* Nb6FeAs2 in P-62m, (10-10) surface, 18.3 Å film: r²SCAN+rVV10 WF 4.20 eV
* orthorhombic Ta3W2Mo3(0 1 0) surface in #71, d_slab = 11.2 Å: r2SCAN WF 4.73 eV
* MnP-type WP in Pnma, (010) surface, 6.5 Å film: rMS-RPBEl WF 4.41 eV
* rhombohedral MgSc2Se(11-20) surface in #166, d_slab = 3.6 Å: LDA WF 3.71 eV
* monoclinic Co2PtNi3Al6(1 0 0) surface in #10, d_slab = 12.2 Å: AM05 (remark: doubtful) WF 4.63 eV
* Zr2FeIn in P4/mmm, (110) surface, 4.4 Å film: r2SCAN (remark: doubtful) WF 3.98 eV
* ZrMo4, (100) film, about 7 Å thick ({210} on the underlying cubic axes), with W for the outermost Mo: vdW-DF2 WF 4.02 eV
* monoclinic Ta2ReS5Se in #8, two-dimensional crystal, 1L nanosheet: HSE06+D3(BJ) (remark: doubtful) WF 6.21 eV
* tetragonal RhNi(1 0 0) surface in #141, d_slab = 5.4 Å: r2SCAN (remark: doubtful) WF 4.86 eV
* rhombohedral PtNi2Si4(11-20) surface in #166, d_slab = 3.7 Å: PBEsol WF 5.09 eV
* VPt4 in I4/m, (110) surface, 13.0 Å film: AM05 WF 4.75 eV
* Mo4ReS9Te in Cm, sheet, 1 layer: rVV10 (remark: doubtful) WF 4.05 eV